| Crystal | System | Theory | Remark | Result |
|---|---|---|---|---|
| interstitial O near the polar-face SiO2/4H-SiC interfaces, model 3 | 2.8 Å into the amorphous SiO2 from interface 1, the Si face, (0001), of 4H-SiC against SiO2, bonded to 2 Si at charge 0, bonded to 2 Si at charge -2 | DFT-HSE06 | one site in one model; the defect moves or rebonds away from this site; this method missed its lab check; includes rebonding | offset ΔQ of the potential energy minima in the configuration coordinate diagram, 0/-1 7.3 amu^½ Å |
| NH3* on Mo(321) with C5H5 preadsorbed at 2.4 nm⁻² | 1.67 nm² cell | optB88-vdW//rev-vdW-DF2 | the same calculation in rev-vdW-DF2 missed its lab check on clean surfaces; the layer has a lower arrangement that the search missed | binding energy to the surface (negative if bound) -0.70 eV |